formula  symmetry  system  functional  remark  calculated smallest direct gap [eV]  measured
AlLaFe2O6  R3  -  DFT-PBE  -  0.782  -
AlGaB4N6  Pm  -  HSE06@PBE  -  4.275  -
ordered SnS1.5Se0.5  Ima2  -1% biaxial strain in the (001) plane  DFT-PBE  -  0.818  -
layered LiCoO2  R-3m  +4.5% uniaxial strain along [0001]  r2SCANh  -  3.312  -
Ba2TiPbO6  Amm2  -  DFT-r2SCAN  -  1.514  -
PbSiC2  P-4m2  on the lattice of SnSiC2  DFT-PBE  -  1.324  -
2H-SiC  P63mc  +2.25% shear strain between [1-100] and [0001]  HSE06@PBE  -  5.071  unstrained SiC (cubic, F-43m): smallest direct gap 6.0 eV (300 K)
LaYH6O6  P-6  -2.4% biaxial strain in the (0001) plane  HSE06@PBE  -  5.571  -
ZrO2  P42/nmc  -  PBE0@PBE  -  6.871  ZrO2 (tetragonal, P42/nmc): smallest direct gap 5.87 eV (film, nanostructure, 5 nm layers in Al2O3 nanolaminate, Al2O3 absorption subtracted, optical transmission and reflection)
Sc2InAl3N6  Amm2  +2% biaxial strain in the (001) plane, other dimensions held  DFT-PBE  -  0.971  -
InGaPAs  R3m  -  DFT-PBEsol  -  0.309  -
PbSnF4  C2221  +2% biaxial strain in the (010) plane, other dimensions held  HSE06@PBE  -  4.221  unstrained PbSnF4 (fluorite, Fm-3m): band gap 3.5 eV (quenched to room temperature)
ordered Hf0.25Ti0.75O2  Cmmm  -  GFN1-xTB (tight binding)  -  1.478  -
ordered MoS1.5Se0.5  P3m1  -3% uniaxial strain along [0001], other dimensions held  vdW-DF-cx  -  1.348  -
SrHgPBr  Pmm2  -2% uniaxial strain along [010]  HSE06@PBE  -  1.625  -
ordered Sb2Se1.5Te1.5  C2  -  DFT-PBE  doubtful: the gap is so narrow that the bands may be crossed or inverted  0.613  -
AlB3N4  Pmm2  at 1.5 GPa  HSE06@PBE  -  4.081  -
ScTlSe2  R-3m  -1.2% uniaxial strain along [0001]  DFT-PBEsol  -  0.809  -
BaFCl  P4/nmm  on the lattice of PbFCl  DFT-r2SCAN  -  5.614  -
MgSbF5  P21/c  +0.8% biaxial strain in the (010) plane  DFT (LDA)  -  4.015  -
InAl2N3  P3m1  -  LAK  -  1.841  -
sinoite (Si2N2O)  -  -1% biaxial strain in the (010) plane  DFT-HSE06  -  6.759  -
CsCl-type CsAu  -  at 2 GPa  HSE06@PBE  -  1.448  -
Sc4YBN6  P3m1  -  DFT-PBEsol  -  1.742  -
ordered W0.5Mo0.5S2  P-6m2  -1.5% biaxial strain in the (0001) plane  GFN1-xTB (tight binding)  doubtful: it relaxed to a cell whose proportions differ from the given one's by over 8%  1.313  unstrained W0.5Mo0.5S2 (alloy, P63/mmc): smallest direct gap 1.86 eV (300 K, A exciton transition energy, exciton binding not added)
CaBr2  Pnnm  on the lattice of CaCl2  DFT-PBE  -  4.321  -
YAl5N6  P3m1  -  DFT-HSE06  -  3.760  -
K2NbBiO6  Fm-3m  -  DFT-PBE  -  0.626  -
wurtzite Si0.5Ge0.5  -  -  DFT-PBEsol  -  0.388  -
ordered Ge1.5Si1.5N4  R3  -  DFT-HSE06  -  4.353  -
SiCO4  P2  +3% biaxial strain in the (001) plane  HSE06@PBE  -  8.301  -
InS  -  sheet, +0.8% biaxial strain in its plane  PBE+D3  -  1.779  -